gas-phase DI process e⁻ + GaH(NH2)2 → 2e⁻ + GaH(NH2)⁺ + NH2 by B2GP-PLYP-D3(BJ)//ωB97X-D3(BJ) (remark: not checked against measurements) -> thermochemical threshold at 0 K 10.63 eV
the gas-phase ion-pair formation e⁻ + ZnCp → Zn⁺ + Cp⁻ + e⁻ by ωB97M-V//ωB97X-D3(BJ) (remark: not checked against measurements) -> thermochemical threshold at 0 K 8.30 eV
the gas-phase dissociative electron attachment e⁻ + GaMe(iPr) → GaMe + iPr⁻ by CCSD(T)//ωB97X-D3(BJ) (remark: not checked against measurements) -> thermochemical threshold at 0 K 1.26 eV
gas-phase dissociative electron attachment e⁻ + SiMe3(NC4H8) → SiMe3⁻ + NC4H8, ligand: pyrrolidino by PBE0-D3(BJ)//ωB97X-D3(BJ) (remark: not checked against measurements) -> thermochemical threshold at 0 K 3.09 eV
gas-phase dissociative ionization e⁻ + RuCpEt(CO) → RuCpEt⁺ + CO + 2 e⁻ by r2SCAN-D4//ωB97X-D3(BJ) (remark: not checked against measurements) -> thermochemical threshold at 0 K 8.97 eV
gas-phase dissociative ionization e⁻ + AlH(NHMe) → AlH⁺ + NHMe + 2 e⁻ by B2GP-PLYP-D3(BJ)//ωB97X-D3(BJ) (remark: not checked against measurements) -> thermochemical threshold at 0 K 10.91 eV
gas-phase dissociative electron attachment e⁻ + HfCp2(OH) → HfCp2 + OH⁻ by ωB97M-V//ωB97X-D3(BJ) (remark: not checked against measurements; a ground state's spin is unsure) -> thermochemical threshold at 0 K 3.86 eV
the gas-phase dissociative ionization e⁻ + AlO(OH) → Al(OH) + O⁺ + 2 e⁻ by PBE0-D3(BJ)//ωB97X-D3(BJ) (remark: not checked against measurements) -> thermochemical threshold at 0 K 17.99 eV
dissociative electron capture by gaseous InHBr2 to give InBr2⁻ and atomic hydrogen by r2SCAN-D4//ωB97X-D3(BJ) (remark: not checked against measurements) -> thermochemical threshold at 0 K -0.54 eV
gas-phase dissociative ionization e⁻ + AlCl2(NEtMe) → AlCl2 + NEtMe⁺ (rearranged) + 2 e⁻ by CCSD(T)//ωB97X-D3(BJ) (remark: not checked against measurements) -> thermochemical threshold at 0 K 9.28 eV
gas-phase ion-pair formation e⁻ + NEt2 → CH3CH2NCH2⁺ + CH3⁻ + e⁻, parent molecule: diethylaminyl radical by B2GP-PLYP-D3(BJ)//ωB97X-D3(BJ) (remark: not checked against measurements) -> thermochemical threshold at 0 K 9.82 eV
dipolar dissociation (DD) channel e⁻ + AlCl(OH)2 → [OH]⁻ + [AlCl(OH)]⁺ + e⁻ (gas phase) by PBE0-D3(BJ)//ωB97X-D3(BJ) (remark: not checked against measurements) -> thermochemical threshold at 0 K 11.32 eV
gas-phase dissociative ionization e⁻ + HfCpH3 → HfCpH2⁺ + H + 2 e⁻ by PBE0-D3(BJ)//ωB97X-D3(BJ) (remark: not checked against measurements) -> thermochemical threshold at 0 K 9.52 eV
electron-impact ion-pair formation from gas-phase CHFClBr giving CFClBr⁺ and H⁻ by r2SCAN-D4//ωB97X-D3(BJ) (remark: not checked against measurements) -> thermochemical threshold at 0 K 11.31 eV
dissociative electron attachment to gas-phase Sr(O2CH) giving O2CH⁻ and Sr by r2SCAN-D4//ωB97X-D3(BJ) (remark: not checked against measurements) -> thermochemical threshold at 0 K 1.59 eV
the gas-phase ion-pair formation e⁻ + BiF2 → BiF⁺ + F⁻ + e⁻ by r2SCAN-D4//ωB97X-D3(BJ) (remark: not checked against measurements) -> thermochemical threshold at 0 K 9.04 eV
gas-phase dissociative ionization e⁻ + RuCp → Ru⁺ + Cp + 2 e⁻ by CCSD(T)//ωB97X-D3(BJ) (remark: not checked against measurements; a large triples correction; an atom's spin-orbit lowering may be too small) -> thermochemical threshold at 0 K 10.62 eV
electron-impact cracking of NClBr gas to NBr⁺ + Cl + 2e⁻ by PBE0-D3(BJ)//ωB97X-D3(BJ) (remark: not checked against measurements) -> thermochemical threshold at 0 K 12.74 eV
gas-phase ion-pair formation e⁻ + InMe2(AsH3) → InMe2⁻ + AsH3⁺ + e⁻ by ωB97M-V//ωB97X-D3(BJ) (remark: not checked against measurements) -> thermochemical threshold at 0 K 8.64 eV
dissociation of an isolated MoOS molecule into MoO and S⁻ upon capture of a free electron by ωB97M-V//ωB97X-D3(BJ) (remark: not checked against measurements) -> thermochemical threshold at 0 K 2.52 eV
the gas-phase dissociative electron attachment e⁻ + SbOF → SbF⁻ + O by r2SCAN-D4//ωB97X-D3(BJ) (remark: not checked against measurements) -> thermochemical threshold at 0 K 3.50 eV
gas-phase dissociative ionization e⁻ + SiF3(OPh) → SiF3⁺ + OPh + 2 e⁻ by B2GP-PLYP-D3(BJ)//ωB97X-D3(BJ) (remark: not checked against measurements; spin-contaminated) -> thermochemical threshold at 0 K 13.82 eV
gas-phase dissociative electron attachment e⁻ + TiCp2 → TiCp + Cp⁻ by ωB97M-V//ωB97X-D3(BJ) (remark: not checked against measurements; a ground state's spin is unsure) -> thermochemical threshold at 0 K 3.09 eV
gas-phase ion-pair formation e⁻ + Te(OH)(OiPr) → Te(OiPr)⁺ + OH⁻ + e⁻ by CCSD(T)//ωB97X-D3(BJ) (remark: not checked against measurements) -> thermochemical threshold at 0 K 9.18 eV
gas-phase dissociative ionization e⁻ + Ru(dmbd)(CO) → Ru(dmbd) + CO⁺ + 2 e⁻, dmbd: 2,3-dimethylbutadiene by ωB97M-V//ωB97X-D3(BJ) (remark: not checked against measurements) -> thermochemical threshold at 0 K 16.28 eV
gas-phase dissociative electron attachment e⁻ + Ge(vinyl)4 → Ge(vinyl)3⁻ + C2H3 by PBE0-D3(BJ)//ωB97X-D3(BJ) (remark: not checked against measurements) -> thermochemical threshold at 0 K 1.97 eV
dissociation of an isolated ZnFBr molecule into ZnF and Br⁻ upon capture of a free electron by PBE0-D3(BJ)//ωB97X-D3(BJ) (remark: not checked against measurements) -> thermochemical threshold at 0 K 0.54 eV
the gas-phase ion-pair formation e⁻ + Ru(cod)(CO)2 → Ru(CO)2⁻ + cod⁺ + e⁻, cod: 1,5-cyclooctadiene by r2SCAN-D4//ωB97X-D3(BJ) (remark: not checked against measurements) -> thermochemical threshold at 0 K 9.63 eV
gas-phase dissociative ionization e⁻ + MgH(NHMe) → Mg(NHMe)⁺ + H + 2 e⁻ by B2GP-PLYP-D3(BJ)//ωB97X-D3(BJ) (remark: not checked against measurements) -> thermochemical threshold at 0 K 9.88 eV
gas-phase dissociative ionization e⁻ + PMe2(NCO) → PMe(NCO)⁺ + CH3 + 2 e⁻ by ωB97M-V//ωB97X-D3(BJ) (remark: not checked against measurements) -> thermochemical threshold at 0 K 10.79 eV
gas-phase dissociative ionization e⁻ + GaCl3(SMe2) → GaCl3 + Me2S⁺ + 2 e⁻ by PBE0-D3(BJ)//ωB97X-D3(BJ) (remark: not checked against measurements) -> thermochemical threshold at 0 K 9.64 eV
gas-phase ion-pair formation e⁻ + Mo(SiMe3)F5 → Mo(SiMe3)F4⁺ (rearranged) + F⁻ + e⁻ by r2SCAN-D4//ωB97X-D3(BJ) (remark: not checked against measurements; the neutral has a lower form) -> thermochemical threshold at 0 K 7.65 eV